Simulation summary

crystal; case; functional; remark; surface energy σ (mean of both faces) [J m⁻²]; E_rel (reference: bulk monoclinic P21/c) [meV per cation]
slab model of the tetragonal ZrO2 (100) surface (P42/nmc, free-standing, 8 cation layers); indexed on a 3.6 × 3.6 × 5.2 Å cell, 2×1 cell, bare; one-shot HSE06 on r²SCAN+rVV10 orbitals and geometries; "not checked against measurements; it may have no barrier to the lower form; only metastable"; 1.56; 550.8